Calculated properties

At the r²SCAN level, Sn₃Cd₂O₈ (C2/m, #12) shows a mean distance from the Cd site to its 6 nearest neighbours of 2.381 Å.